Task: estimate the r2SCAN meta-GGA result for Sc2Zr7N10 (space group P63/mmc, hexagonal).
Answer: compression modulus 218 GPa